Computed values

optB88-vdW//rev-vdW-DF2 run on [CH3][N]1[Si]2[N]([CH3])[C]12[CH3]* → cyclo[C(CH3)N(CH3)SiN(CH3)]* over Ni(111) (remark: the same calculation in rev-vdW-DF2 missed its lab check; an earlier saddle may be higher; further bonds break past the saddle) finished: barrier height from the adsorbed reactant to the transition state = 0.87 eV
rev-vdW-DF2 run on SiH2CH3 on the Si-terminated TiSi2(111) slab (Strukturbericht C54, initial I adatom density 5.9 per nm²), slab area 1.36 × 10⁻¹⁴ cm² per cell (remark: the surface itself rearranges; the layer has a lower arrangement that the search missed) finished: shortest bond between an Si atom of the adsorbate and an Si atom of the surface = 2.31 Å, d_min(Si–Ti), adsorbate Si to surface Ti = 2.93 Å, d_min(H–Ti), adsorbate H to surface Ti = 2.00 Å, C–H bond length in the adsorbate = 1.10 Å, C–Si bond length in the adsorbate = 1.87 Å, maximum Si-H bond length within the adsorbate = 1.57 Å
rev-vdW-DF2//r2SCAN+rVV10 run on fluorinated monoclinic ZrO2(-111) surface at a F coverage of 18.0 nm⁻², reaction Zr* + 4 F* + CF3COOH(g) → Zr vacancy + ZrF3(CF3COO)(g) + HF(g) at a top Zr atom (originally bonded to 6 F; already out on the surface, 6.4 Å from its lattice site), rebuilt surface geometry, in-plane cell area 1.33 nm² (remark: r2SCAN+rVV10 missed its lab check on which materials etch; the surface has many rebuilt forms, and lower ones may exist; the surface is metastable, as it has a lower form) finished: overall reaction energy, normalised to the number of atoms removed = 2.34 eV
r²SCAN run on amorphous Ga2O3, Ga atom (neighbours O at 1.86, 1.88, 1.88 and 1.90 Å; nearest metal Ga at 2.89 Å; 4.12 Å from the defect) at an O vacancy with one H 2.1 Å away (charge 0; as H on metal; the missing O was bonded to 2 Ga; the metals nearest to the vacant site are Ga at 1.2 Å, Ga at 2.2 Å, Ga at 3.2 Å, Ga at 3.5 Å and Ga at 3.5 Å) (remark: a learned potential made the glass; this form is never the stable one in HSE06) finished: s contribution to the local spin moment in the PAW sphere = 0.005 electrons, n_p↑ − n_p↓ within the atomic PAW sphere = 0.004 electrons, on-site d spin population (PAW sphere) = 0.000 electrons
r2SCAN with half a core hole run on amorphous mixed oxide of indium, gallium and zinc in the atomic proportions 2:3:1, O atom (neighbours Ga at 1.82 Å (which has 3 O), Zn at 1.97 Å (4 O), In at 2.26 Å (6 O); 1.74 Å from the defect) at an O vacancy (charge 0; the missing O was bonded to 1 In, 1 Ga and 1 Zn; nearest metals Ga at 1.4 Å, Zn at 2.0 Å, In at 2.0 Å, In at 3.3 Å and Zn at 3.4 Å), broadening width 1 eV, energies corrected to reproduce the experimental peak in ZnO (remark: such values missed their lab check; a learned potential made the glass) finished: energy position of peak 5 of 5 in the O K-edge X-ray absorption near-edge structure = 546.7 eV
optB88-vdW//rev-vdW-DF2 run on SiH2Cl2(ad) → SiHCl2(ad) + H(ad) on Ni/Si-terminated NiSi(111) precovered with CO at 8.6 × 10¹⁴ cm⁻², slab area 1.16 × 10⁻¹⁴ cm² per cell (remark: the same calculation in rev-vdW-DF2 missed its lab check on clean surfaces' barriers; the surface itself rearranges; the barrier may be too high, as the path starts above the reactants' lowest state) finished: barrier height from the adsorbed reactant to the transition state = 1.53 eV
RPBE at r2SCAN's lattice run on hexagonal GaN, vacancy–B defect pair (V_Ga–B_Ga), charge 0, C1 symmetry, local vibrational mode: the highest of 6 (remark: the ground state's spin is unsure) finished: harmonic wavenumber = 813 cm^-1
rev-vdW-DF2 run on CuI adsorbed on η2-CuAl(001) terminated by Al and Cu (axes b < c < a) (remark: this method missed its lab check) finished: E_ad (negative = bound) = -3.30 eV, formation energy E_f with respect to solid copper and gaseous HI and H2 = -1.64 eV
r2SCAN+rVV10 run on clean (110) face of SnO2 in the tetragonal rutile structure, etch step *SnF + HF(g) → *SnF-F + H (on 1 O) (HF splitting its H-F bond; once the site has reacted with 1 HF), simulation box with 1.29 nm² in-plane area (remark: sensitive to the slab's thickness; charges from the smooth valence density) finished: Bader effective charge of the reacting Sn atom at the reaction's saddle point = 2.61 e, Bader effective charge of the reacting O atom at the reaction's saddle point = -1.23 e, Bader effective charge of the reacting F atom at the reaction's saddle point = -0.81 e, Bader effective charge of the reacting H atom at the reaction's saddle point = 0.74 e
B3LYP-D4/C-PCM run on first reaction intermediate formed when the OH⁻ ion cleaves the Si-N bond of SiF3-N(CH3)2 (a model cluster for SiCN) in aqueous solution, 3 further explicit waters, etchant at 1 mol/L, associative path; at this point: adduct finished: d(Si–N) for the bond to the leaving group = 1.758 Å, Si–O distance to the incoming group = 1.687 Å, angle θ between the newly formed bond and the bond to the leaving group (LG) = 122 deg
r²SCAN run on amorphous mixed oxide of indium, gallium and zinc in the atomic proportions 3:2:1, Ga atom (bonded to 4 O; 3.76 Å from the defect) at interstitial H (charge -1; as H on metal; nearest metals Zn at 1.7 Å, In at 1.8 Å, In at 2.6 Å, In at 3.3 Å and Ga at 3.7 Å) (remark: such values missed their lab check; a learned potential made the glass; usually not the lowest form at this charge) finished: gallium-71 quadrupolar coupling C_Q = 13.3 MHz, EFG asymmetry parameter η = 0.45
HSE06 ΔSCF on r2SCAN+rVV10 geometries run on AlN (0001) face with adsorbed fluorine (F/top-layer Al atomic ratio = 0.75), O atom (bonded to C, and to Al of the surface) of intact adsorbed acetylacetone (enol), surface coverage 1.00 nm⁻² (remark: not checked against measurements; the slab has an unscreened polarization field; a bond of the surface opens) finished: O 1s binding energy minus that of O bonded to C in gaseous acetylacetone = 1.42 eV
r2SCAN on HSE06 geometries run on 4H-SiC, Mo interstitial, 4H polytype, charge +2, spin 1, about Cs symmetry, nucleus: Si with 4 C at 1.76 to 2.04 Å and 1 Mo at 2.24 Å, 2.24 Å from the atom with the most spin, mean of 2 alike (remark: the ground state is unsure) finished: Voronoi atomic spin population ρ = 0.045 electrons
RPBE//rev-vdW-DF2 run on AlCl3* + CuCl* → AlCl4* + Cu* reaction on the θ phase of CuAl2, (101) surface, Al/Cu-terminated finished: activation energy relative to the separately adsorbed reactants = 0.71 eV
ωB97X-D3(BJ) run on protolytic cleavage of a ligand from RuF5 by HN(CH3)2 yielding Ru(N(CH3)2)F4 and HF in the gas phase finished: length of the newly formed Ru–N bond in the first product = 1.77 Å, Mayer bond order (MBO) of the newly formed Ru–N bond in the first product = 1.42, charge on Ru in the first product from Hirshfeld population analysis = 0.84 e, d(H–F) of the new bond in the second product = 0.93 Å, Mayer bond order of the second product's new hydrogen–fluorine bond = 0.97
r2SCAN+rVV10 run on initially clean Si(111)-(2×2) adatom–rest-atom surface after adsorption of 7.8 I atoms per nm², removal of one surface atom as SiI2(g), periodic surface cell, 1.53 nm² in area (remark: not checked against measurements; a rebuilt layer, which a real surface needn't reach; an upper bound) finished: lowest removal energy found among the sites, with any ligands supplied by the surface = 2.34 eV